Computed values

Q: What does HSE06 give for a near-interface V_O–H defect in the m-HfO2(001)/a-SiO2 stack (within monoclinic HfO2, 0.8 Å away from interface no. 2) (remark: one site in one model; the defect moves or rebonds away from this site; the passivant doesn't stay bonded at the defect; includes a wider rearrangement of the stack; its depth differs with its charge; not checked against measurements)?
A: The passivation reaction energy (negative if exothermic) exchanging atoms with H2 molecules (Fermi level at mid-gap of monoclinic HfO2) is -0.11 eV.

Task: estimate the HSE06 result for a Si vacancy with added 3 H near the interface of SiO2 on Si0.75Ge0.25(001) strained to Si (3.5 angstroms inside the Si0.75Ge0.25 from interface 1) (remark: one site in one model; a nearby site is lower; a lower state of another sort isn't counted; includes a wider rearrangement of the stack; not checked against measurements).
Answer: E_pass (vs. H2 molecules, E_F at Si0.75Ge0.25 midgap, exothermic if negative) -2.19 eV

Task: estimate the HISS result for O-site C with added H close to the a-HfO2/a-InGa3Zn2O8 interface (1.9 Å into the a-InGa3Zn2O8 from interface 1) (remark: one site in one model; includes a wider rearrangement of the stack; an unsure charge correction; the passivant doesn't stay bonded at the defect; not checked against measurements).
Answer: passivation energy with respect to molecular H2 for E_F at midgap of amorphous InGa3Zn2O8 (exothermic < 0) -1.84 eV

Q: What does r2SCAN give for a Si vacancy with added 3 H near the interface of pseudomorphic Si0.75Ge0.25 on Si(001) (located in Si, interface 1 at a distance of 3.4 Å) (remark: one site in one model; not checked against measurements)?
A: The E_pass (vs. H2 molecules, E_F at Si0.75Ge0.25 midgap, exothermic if negative) is -2.16 eV.

Task: estimate the HSE06 result for an N vacancy with added H near the interface of Al2O3 on GaN(0001) (4.1 Å into the GaN from interface 1, the Ga face, (0001), of GaN against Al2O3) (remark: one site in one model; the passivant doesn't stay bonded at the defect; not checked against measurements).
Answer: E_pass (vs. H2 molecules, E_F at GaN midgap, exothermic if negative) 0.11 eV

Q: What does HISS give for a Si dangling bond (backed by one Ge, one O and one Si) with added H near the interface of SiO2 on Si0.5Ge0.5(001) strained to Si (0.7 angstroms inside the Si0.5Ge0.5 from interface 2) (remark: one site in one model; a lower structure may be missing; the same calculation in HSE06 missed its lab check)?
A: The E_pass (vs. H2 molecules, E_F at Si0.5Ge0.5 midgap, exothermic if negative) is -1.12 eV.

Task: estimate the HSE06 result for an O vacancy with added H near the interface of amorphous Al2O3 on amorphous SiO2 (1.7 Å into the amorphous SiO2 from interface 1) (remark: one site in one model; not checked against measurements).
Answer: passivation energy with respect to molecular H2 for E_F at midgap of amorphous Al2O3 (exothermic < 0) -1.52 eV

Q: What does r2SCAN give for an O vacancy with added H near the interface of SiO2 on the polar faces of GaN (1.2 Å into the amorphous SiO2 from interface 1, the Ga face, (0001), of GaN against SiO2) (remark: one site in one model; includes a wider rearrangement of the stack; not checked against measurements)?
A: The E_pass (vs. H2 molecules, E_F at GaN midgap, exothermic if negative) is -0.43 eV.

Task: estimate the HISS result for a Ga vacancy with added H near the interface of Al$_{2}$SiO$_{5}$ on GaN(0001) (Al$_{2}$SiO$_{5}$/GaN interface 1, gallium-polar (0001) orientation of the GaN, 3.5 Å into the GaN) (remark: one site in one model; the defect moves or rebonds away from this site; includes a wider rearrangement of the stack; not checked against measurements).
Answer: E_pass (vs. H2 molecules, E_F at GaN midgap, exothermic if negative) -1.96 eV